With DFT (PBEsol), we obtain for the fcc Cu(001) / 4 atomic planes of rock-salt TiN(001) / fcc Cu(001) junction (listed from the bottom up, matched at 13:10:13 surface cells, strained by up to 2.4%, each crystal's close-packed rows turned from the last one's by 15° then 15°) (remark: the same calculation in r2SCAN missed its lab check; an idealized interface) a work of adhesion per unit area of the upper Cu to the TiN of 1.42 J/m². Calculations on the coincidence interface of Ir(111) with O-terminated α-quartz SiO2(0001) (13:4 surface unit cells, twist angle 13.9°, in-plane strain in SiO2 of -0.4% and -0.4%) with r2SCAN+rVV10 (remark: the same calculation in r2SCAN missed its lab check; an idealized interface; the partner has distorted; the bare oxygen-rich face may have a lower form) yield an adhesion energy of 3.92 J/m². With RPBE, we obtain for the coincidence interface of Si-terminated CoSi2(111) with bcc Ta(110) (heterointerface cell of 5:8 surface cells at 24.7°, Ta lattice strained to fit by 0.5% and -1.5%) (remark: the same calculation in r2SCAN missed its lab check; an idealized interface) an adhesion energy of 3.29 J/m². With DFT (PBEsol), we obtain for the fcc Rh(111)/NaCl-type TiN(001) (6 atomic layers)/fcc Rh(111) stack (written from the bottom layer up, lattice-matched with 16:11:16 surface cells, strains up to 1.6%, close-packed rows misoriented by 4° at the lower interface and 4° at the upper, upper lead a twin of the lower) (remark: the same calculation in r2SCAN missed its lab check; an idealized interface) a work of adhesion per unit area between the lower rhodium crystal and TiN of 2.24 J/m² and a work of adhesion per unit area of the upper Rh to the TiN of 2.28 J/m².